{"formula": "P42/nmc tetragonal ZrO₂, Gd on 6.25% of cation sites, compensating O vacancies on 1.56% of O sites", "case": "clamped to the polar phase's (111) plane at +2% biaxial strain, in its own lowest orientation, one quasi-random Zr30Gd2O63 cell", "xc": "r2SCAN+rVV10", "remark": "the tetragonal cell is distorted, and is tetragonal only on average", "effective coordination of Gd atoms": 7.6, "mean bond length at Gd sites [angstrom]": 2.359, "effective coordination of Zr atoms": 6.4, "mean bond length at Zr sites [angstrom]": 2.149, "effective coordination of O atoms": 3.3, "mean bond length at O sites [angstrom]": 2.158}
{"formula": "polar o-Hf₀.₅Zr₀.₅O₂ with 6.25% of the cations replaced by Gd and 1.56% of the O sites left vacant as compensation", "case": "clamped to the polar phase's (111) plane at -1% biaxial strain, in its own lowest orientation, one quasi-random Hf15Zr15Gd2O63 cell", "xc": "r2SCAN+rVV10", "effective coordination of Gd atoms": 6.4, "mean bond length at Gd sites [angstrom]": 2.286, "effective coordination of Hf atoms": 6.7, "mean bond length at Hf sites [angstrom]": 2.125, "effective coordination of Zr atoms": 6.6, "mean bond length at Zr sites [angstrom]": 2.136}
{"formula": "t-phase Hf₀.₅Zr₀.₅O₂ (space group P42/nmc) with 12.5 cation% Gd and 12.5 cation% Nb", "case": "stress-free, one quasi-random Hf12Zr12Gd4Nb4O64 cell", "xc": "r2SCAN+rVV10", "effective coordination of Gd atoms": 7.8, "mean bond length at Gd sites [angstrom]": 2.343, "effective coordination of Hf atoms": 6.7, "mean bond length at Hf sites [angstrom]": 2.145, "effective coordination of Zr atoms": 6.6, "mean bond length at Zr sites [angstrom]": 2.150}